O interstitial (O_i) near the interface, o-Hf₀.₅Zr₀.₅O₂(100) on a-Al₂O₃, 4.4 Å inside a-Al₂O₃ from interface 1, Al coordination number 3 (q = 0) and 3 (q = -2)
functional: HISS
remark: one site in one model; shallow levels aren't counted; the defect moves or rebonds away from this site; its depth differs with its charge
stable charge with the Fermi level at the VBM of orthorhombic Hf0.5Zr0.5O2: 0.00 e
stable charge with the Fermi level at the CBM of orthorhombic Hf0.5Zr0.5O2: -2 e